First-principles data

HfZnF<sub>6</sub> [R-3]
functional: r²SCAN+rVV10
mean atomic volume: 13.3 A^3/atom

Fe<sub>2</sub>Ca<sub>2</sub>Ge<sub>2</sub>N [C2/m]
functional: r²SCAN
modulus of rigidity: 50 GPa
E-modulus: 125 GPa

Ni<sub>5</sub>CaB<sub>2</sub> (121) [Immm], nonmagnetic calculation
functional: r²SCAN
workfunction: 4.17 eV

Sb16Se21S3 [P-1], As on S's site
functional: the study of a defect in HSE06 (with r²SCAN+rVV10's lattice and size correction)
E<sub>C</sub> − E<sub>D</sub> (HSE06): 1.00 eV
HSE06 defect acceptor level above the VBM: 0.59 eV
deepest defect energy level above the VBM or below the CBM, whichever is closer (DFT-HSE06): 0.59 eV

Ru<sub>7</sub>Zr<sub>4</sub>Ge<sub>6</sub> [Im-3m]
functional: HSE
calculated band gap: 0.29 eV

Ca<sub>6</sub>Si<sub>2</sub>O [P2<sub>1</sub>/c]
functional: r²SCAN
high-frequency dielectric constant ε<sub>∞</sub> (r2SCAN): 12.92

Al<sub>4</sub>Cu<sub>3</sub>AgTe<sub>8</sub> [P1]
functional: HSE
calculated E<sub>g</sub> (with SOC): 1.98 eV

ordered Ga<sub>0.5</sub>Al<sub>0.5</sub>P [P-4m2]
functional: HSE06+D3
total magnetic moment per atom: 0.00 μB/atom

SnCdGeAsP [P1]
functional: r²SCAN+rVV10
calculated band gap: 0.32 eV

Ru<sub>19</sub>Na<sub>5</sub>P<sub>12</sub> [P-62m]
functional: r²SCAN
bulk modulus B: 190 GPa

Sc<sub>5</sub>Ge<sub>2</sub>Te<sub>2</sub> (100) [Cmce]
functional: r²SCAN+rVV10
workfunction: 3.79 eV

Bi3AsSe3 [P21/m]
functional: HSE
remark: without spin-orbit coupling
calculated band gap: 0.68 eV

Al<sub>2</sub>C<sub>3</sub>N<sub>6</sub> (01-12) [R-3c]
functional: r²SCAN+rVV10
semi-local DFT electron affinity (EA): 3.70 eV
ionization potential (semilocal DFT): 7.09 eV

In<sub>5</sub>S<sub>7</sub> [C2/m]
functional: r²SCAN
modulus of rigidity: 23 GPa
E-modulus: 58 GPa

Ta3Ge [I-4], (110) surface
functional: r²SCAN
remark: on (110), with the saddle 0.65 eV below the gas
r2SCAN activation energy for H<sub>2</sub>O dissociation from the gas phase: 0.00 eV

VTe<sub>4</sub> [P4/mcc], F interstitial
functional: r²SCAN+rVV10
lattice volume expansion due to a single fluorine interstitial: 27.2 Å3
ΔM<sub>tot</sub> of the cell on adding one F atom: 2.49 Bohr magnetons